Ru2Al3 (I4/mmm), Mg on Al's site, the 2a Al site by DFT-PBEsol (remark: not checked against measurements) -> formation energy relative to that of Mg's most stable site (extreme Ru-rich limit, where a native defect costs no energy) 0.06 eV, formation energy relative to that of Mg's most stable site (extreme Al-rich limit, where a native defect costs no energy) 0.95 eV, formation energy relative to that of Mg's most stable site (chemical potentials midway between their two extremes) 0.06 eV
CuAl (C2/m), Mg on Al's site, the 4i Al site whose nearest neighbor is Cu at 2.43 Å, cell with β = 125° by DFT (r2SCAN) (remark: not checked against measurements) -> formation energy relative to that of Mg's most stable site (extreme Cu-rich limit, where a native defect costs no energy) 0.00 eV, formation energy relative to that of Mg's most stable site (extreme Al-rich limit, where a native defect costs no energy) 0.00 eV, formation energy relative to that of Mg's most stable site (chemical potentials midway between their two extremes) 0.00 eV
RuAl (ruthenium aluminide) (Pm-3m, cubic), Mg_{Al} by RPBE (remark: not checked against measurements) -> formation energy relative to that of Mg's most stable site (extreme Ru-rich limit, where a native defect costs no energy) 0.00 eV, formation energy relative to that of Mg's most stable site (extreme Al-rich limit, where a native defect costs no energy) 1.14 eV, formation energy relative to that of Mg's most stable site (chemical potentials midway between their two extremes) 0.10 eV
CuAl2 (copper dialuminide) (I4/mcm, tetragonal), Mg_{Al} by DFT-PBEsol (remark: not checked against measurements) -> formation energy relative to that of Mg's most stable site (extreme Cu-rich limit, where a native defect costs no energy) 0.00 eV, formation energy relative to that of Mg's most stable site (extreme Al-rich limit, where a native defect costs no energy) 0.00 eV, formation energy relative to that of Mg's most stable site (chemical potentials midway between their two extremes) 0.00 eV